With r²SCAN+rVV10, we obtain for the etch step (*O)SiCl3 + Cl2(g) → *OCl + SiCl4(g) (Cl2 breaking the last Si-O back bond; once the site has reacted with 2 HCl) on α-cristobalite SiO2(101) surface with 4.9 single silanols/nm² (1.63 nm² slab model) a length of the new oxygen–chlorine bond in the reaction product of 1.69 Å.